First-principles data

According to r²SCAN+U, CsCoFeF$_{6}$ (space group C2/m, no. 12) has a formation energy per atom of -2.70 eV atom⁻¹.
According to DFT-r2SCAN, ScVO$_{4}$ (space group Cmcm, no. 63) has a formation energy per atom of -3.12 eV atom⁻¹.
According to r²SCAN+rVV10, AgHg$_{4}$O$_{4}$I (space group Cc, no. 9) has a formation energy per atom of -0.36 eV atom⁻¹.
According to DFT-r2SCAN, YHfSn (space group Pnma, no. 62) has a formation energy per atom of -0.54 eV atom⁻¹.
According to r²SCAN+rVV10, Hg3Mn2Se3 (space group P-3m1) has a formation energy per atom of -0.46 eV atom⁻¹.
At the DFT-r2SCAN level, Hg$_{3}$(AsO$_{4}$)I (space group Pc, no. 7) shows a formation energy per atom of -0.73 eV atom⁻¹.
According to DFT-PBE, Mg$_{5}$Be$_{2}$B$_{12}$ (space group P6/mmm, no. 191) has a formation energy per atom of -0.12 eV atom⁻¹.
At the r²SCAN+U level, CaCo2SiO6 (space group Pm) shows a formation energy per atom of -2.06 eV atom⁻¹.
At the DFT-PBE level, Zr$_{2}$TiMo$_{3}$ (space group R$\bar{3}$m, no. 166) shows a formation energy per atom of -0.14 eV atom⁻¹.
At the r²SCAN+D4 level, GaOI (space group Pca2$_{1}$, no. 29) shows a formation energy per atom of -1.39 eV atom⁻¹.
At the r²SCAN+rVV10 level, perovskite CaIrO$_{3}$ shows a formation energy per atom of -1.91 eV atom⁻¹.
According to DFT-r2SCAN, LaRh$_{2}$Zn$_{2}$ (space group P4/nmm, no. 129) has a formation energy per atom of -0.58 eV atom⁻¹.
At the DFT-r2SCAN level, LiScS$_{2}$ (space group Cm, no. 8) shows a formation energy per atom of -2.01 eV atom⁻¹.
According to DFT-r2SCAN, LaRh3GaGe (space group P-6m2) has a formation energy per atom of -0.90 eV atom⁻¹.
At the DFT-r2SCAN level, orthorhombic ThRe2C3 (space group Cmmm) shows a formation energy per atom of 0.20 eV atom⁻¹.
At the DFT-r2SCAN level, Li$_{2}$ZnPb (space group F$\bar{4}$3m, no. 216) shows a formation energy per atom of -0.27 eV atom⁻¹.
At the DFT-PBE level, Sr$_{3}$Au$_{2}$As$_{2}$ (space group Immm, no. 71) (spin polarisation off) shows a formation energy per atom of -0.92 eV atom⁻¹.
At the DFT-r2SCAN level, LiTl2 (space group I4/mmm) shows a formation energy per atom of -0.14 eV atom⁻¹.
According to DFT-PBE, Sn$_{2}$SiO$_{6}$ (space group P4$_{2}$/mnm, no. 136) has a formation energy per atom of -1.87 eV atom⁻¹.
At the DFT-r2SCAN level, Fe2CoGe (space group P4/nmm) shows a formation energy per atom of -0.11 eV atom⁻¹.
At the HSEsol level, MgCuAs (space group Pnma, no. 62) shows a formation energy per atom of -0.49 eV atom⁻¹.
At the r²SCAN+rVV10 level, GdBrF (space group R3m, no. 160) shows a formation energy per atom of -2.74 eV atom⁻¹.
According to DFT-PBE, Gd$_{2}$CuAl (space group Fm$\bar{3}$m, no. 225) has a formation energy per atom of -0.27 eV atom⁻¹.
According to DFT-PBE, monoclinic lithium cobalt arsenate (space group Pc) has a formation energy per atom of -1.32 eV atom⁻¹.
According to DFT-r2SCAN, Na$_{3}$ScO$_{3}$ (space group R$\bar{3}$c, no. 167) has a formation energy per atom of -2.28 eV atom⁻¹.
According to DFT-r2SCAN, Sc2Ni2Be15 (space group R-3m) has a formation energy per atom of -0.25 eV atom⁻¹.
According to DFT-PBE, LaAu$_{3}$Al$_{2}$ (space group P6/mmm, no. 191) has a formation energy per atom of -0.61 eV atom⁻¹.
At the DFT-r2SCAN level, NaSrVO4 (space group P21/c) shows a formation energy per atom of -2.84 eV atom⁻¹.
At the r²SCAN+rVV10 level, RbKNaTe3 (space group Amm2) shows a formation energy per atom of -0.91 eV atom⁻¹.
According to DFT-r2SCAN, EuMnB4 (space group Cmmm) has a formation energy per atom of -0.44 eV atom⁻¹.
At the DFT-r2SCAN level, Mn$_{8}$Ni$_{6}$Si$_{3}$ (space group Pm$\bar{3}$m, no. 221) shows a formation energy per atom of 0.11 eV atom⁻¹.
According to DFT-r2SCAN, Cs$_{2}$Cu$_{3}$S$_{4}$ (space group Fmmm, no. 69) has a formation energy per atom of -0.64 eV atom⁻¹.